DFT results

[ωB97M-V//ωB97X-D3(BJ)] the gas-phase dissociative electron attachment e⁻ + In(NCO)3 → In(NCO)2 + NCO⁻ (remark: not checked against measurements): E_th (thermochemical, 0 K) = 0.05 eV
[PBE0-D3(BJ)//ωB97X-D3(BJ)] gas-phase ion-pair formation e⁻ + SnMe3(OH) → SnMe2(OH)⁺ + CH3⁻ + e⁻ (remark: not checked against measurements): E_th (thermochemical, 0 K) = 9.51 eV
[CCSD(T)//ωB97X-D3(BJ)] gas-phase ion-pair formation e⁻ + AlCl(OSiMe3) → Al(OSiMe3)⁺ + Cl⁻ + e⁻ (remark: not checked against measurements): E_th (thermochemical, 0 K) = 8.01 eV
[ωB97M-V//ωB97X-D3(BJ)] the gas-phase dissociative electron attachment e⁻ + Ga(MeCp) → Ga + MeCp⁻ (remark: not checked against measurements): E_th (thermochemical, 0 K) = 1.89 eV
[ωB97M-V//ωB97X-D3(BJ)] gas-phase dissociative electron attachment e⁻ + c-Si6H12 → H11Si6⁻ (SMILES [SiH]1[SiH2][SiH2][SiH2][SiH2][SiH2]1) + H, parent molecule: cyclohexasilane (remark: not checked against measurements): E_th (thermochemical, 0 K) = 1.15 eV
[r²SCAN-D4//ωB97X-D3(BJ)] gas-phase ion-pair formation e⁻ + GaH2(NMe3) → GaH(NMe3)⁺ + H⁻ + e⁻ (remark: not checked against measurements): E_th (thermochemical, 0 K) = 8.02 eV
[PBE0-D3(BJ)//ωB97X-D3(BJ)] gas-phase dissociative electron attachment e⁻ + SiCpMe3 → SiMe3 + Cp⁻ (remark: not checked against measurements): E_th (thermochemical, 0 K) = 1.36 eV
[B2GP-PLYP-D3(BJ)//ωB97X-D3(BJ)] the gas-phase dissociative ionization e⁻ + Ge(SH) → Ge⁺ + SH + 2 e⁻ (remark: not checked against measurements): E_th (thermochemical, 0 K) = 11.04 eV